Computed values

Compound	Symmetry	System	Method	Remark	Result
AlB2-type YB₂	-	carbon dopant on a boron site, -1% biaxial strain in the (0001) plane, 1/16 doping	TPSS	doubtful: it includes the strain energy of another functional's geometry	substitutional energy 0.37 eV
rock-salt LuS	Fm-3m	(001) surface, 10.6 Å film	PBE	-	E_vac − E_F 2.31 eV
(100)-oriented orthorhombic ZrMoIr₂Si₂ surface	Pmn2₁	7.6-Å-thick slab	r2SCAN	-	average distance from each atom to its closest neighbor 2.436 Å; film thickness measured between the outermost atomic centers 6.317 Å; min. internuclear distance 2.313 Å
(11-20)-oriented hexagonal MgTiB₄ surface	P6/mmm	7.5-Å-thick slab	LDA	-	average distance from each atom to its closest neighbor 1.900 Å; film thickness measured between the outermost atomic centers 6.414 Å; min. internuclear distance 1.588 Å